| formula | case | functional | remark | core-level Hf 4f7/2 binding-energy shift (relative to Hf bonded to 4 O in gaseous Hf(OMe)4) [eV] | initial-state part of the Hf 4f7/2 shift (relative to Hf bonded to 4 O in gaseous Hf(OMe)4) [eV] | final-state (screening) part of the Hf 4f7/2 shift (relative to Hf bonded to 4 O in gaseous Hf(OMe)4) [eV] |
|---|---|---|---|---|---|---|
| hydroxylated monoclinic HfO2(-111), with 2.3 terminal OH and 2.3 bridging OH per nm² | Hf atom (in C2H7HfO3; bonded to 3 O, and to 2 O of the surface) of the adsorbed product of the step O-Hf(OMe)3* + H2O → O-Hf(OH)(OMe)2* + MeOH (earlier: Hf(OMe)4 monomer binds at O-H and loses OMe as MeOH), coverage 0.76 per nm² | r2SCAN ΔSCF on r2SCAN+rVV10 geometries | not checked against measurements; the product may have lower forms; less sure for a transition metal in a compound | -0.05 | 1.05 | -1.10 |